Calculated properties

compound & case & functional & remark & lg θ$_{eq}$ for molecular adsorption at 250 °C, with no reactions considered \\
\hline
amorphous SiO$_2$ with 4.1 OH per 100 Å² of surface & 2,2,6,6-tetramethyl-3,5-heptanedione (enol) adsorbed, 1.45 nm² surface unit cell, gas-phase pressure of 10 Pa & transition-state theory on r2SCAN+rVV10 & not checked against measurements; one patch of a glass that a learned potential made; the slab has a lower form & -3.3 \\